Formula; Case; Method; Remark; Initial-state contribution to the oxygen 1s chemical shift from oxygen with 2 bonded hydrogen neighbours in H2O vapour [eV]
amorphous SiO2 surface at a coverage of 4.1 F atoms per nm²; O atom (bonded to O and Si of the surface) of adsorbed atomic O, coverage 0.69 × 10¹⁴ cm⁻²; r2SCAN ΔSCF on r2SCAN+rVV10 geometries; "not checked against measurements; one small patch, and a learned potential made the glass; the surface is metastable, as it has a lower form; a bond of the surface opens"; 2.65